DFT results

GeSiS₄ (1 1 0) (space group I222, No. 23) by r2SCAN meta-GGA → specific surface energy 0.03 J m⁻²
Hf₃CN₂ (3 1 0) (space group Immm, No. 71) by r2SCAN meta-GGA → specific surface energy 3.08 J m⁻²
Ti₂CN (0 0 1) (space group P4/mmm, No. 123) by r2SCAN meta-GGA → specific surface energy 1.58 J m⁻²
intermetallic HfZr (112̄1) (space group P6̄m2, No. 187) by r2SCAN meta-GGA → specific surface energy 1.97 J m⁻²
gold cadmium antimonide (AuCdSb) (space group F4̄3m, No. 216), (1 0 0) surface by r2SCAN meta-GGA → specific surface energy 0.47 J m⁻²
Mg₄Mn₅Te₃O₁₈ (1 0 0) (space group C2/c, No. 15) by r2SCAN+U → specific surface energy 1.05 J m⁻²
Mg2Pb2As3P (space group C2), (20-1) surface by r2SCAN+rVV10 → specific surface energy 0.66 J m⁻²
CaCoAsH (0 0 1) (space group P4/nmm, No. 129) by r2SCAN meta-GGA → specific surface energy 1.27 J m⁻²
intermetallic ScZr₂Ga₂ (3 0 1) (space group P4/mbm, No. 127) by r2SCAN meta-GGA → specific surface energy 1.83 J m⁻²
intermetallic Sc₂Ni₂Sn (1 1 1) (space group P4/mbm, No. 127), spin polarization neglected by r2SCAN meta-GGA → specific surface energy 1.45 J m⁻²
intermetallic HfZnAl (5 1 1) (space group Cmmm, No. 65) by r2SCAN meta-GGA → specific surface energy 1.87 J m⁻²
intermetallic ScCoGa₅ (1 0 2) (space group P4/mmm, No. 123), spin polarization neglected by r2SCAN meta-GGA → specific surface energy 1.28 J m⁻²
Au5In (space group R32), (10-11) surface by r2SCAN meta-GGA (remark: perhaps lowered by a distortion) → specific surface energy 0.90 J m⁻²
tin selenide (SnSe₃) (space group P2₁/m, No. 11), (1 0 1̄) surface by r2SCAN+rVV10 → specific surface energy 0.24 J m⁻²
scandium telluride (Sc₈Te) (space group I4/mmm, No. 139), (3 0 1) surface by r2SCAN+rVV10 → specific surface energy 1.03 J m⁻²
O'3-NaNiO2 (space group C2/m), (10-1) surface by r2SCAN+U+rVV10 → specific surface energy 0.68 J m⁻²
thallium magnesium zinc chloride (Tl₂₄MgZn₇Cl₄₀) (space group I4̄m2, No. 119), (1 1 2) surface by r2SCAN meta-GGA (remark: perhaps lowered by a distortion) → specific surface energy 0.25 J m⁻²
intermetallic Mg₅Pd₃ (1 1 0) (space group I4/mcm, No. 140) by r2SCAN+rVV10 (remark: perhaps lowered by a distortion) → specific surface energy 1.13 J m⁻²
hexagonal Laves phase FeBe₂ (101̄1) by r2SCAN meta-GGA → specific surface energy 3.05 J m⁻²
MgNiGeO₄ (0 0 1) (space group Imma, No. 74) by r2SCAN+U → specific surface energy 1.68 J m⁻²
strontium niobium oxide (Sr₄Nb₃O₁₀) (space group I4/mmm, No. 139), (0 0 1) surface by r2SCAN+rVV10 → specific surface energy 0.96 J m⁻²
Ag₁₆Sn₇TcTe₈S₁₆ (0 0 1) (space group Fmm2, No. 42) by r2SCAN+rVV10 (remark: may be polar) → specific surface energy 0.54 J m⁻²
cobalt beryllium germanide (Co₄Be₃Ge) (space group P4/mmm, No. 123), (0 0 1) surface, spin polarization neglected by r2SCAN+rVV10 → specific surface energy 3.10 J m⁻²
scandium indium sulfide (ScInS₃) (space group Cmc2₁, No. 36), (0 1 0) surface by r2SCAN meta-GGA → specific surface energy 0.04 J m⁻²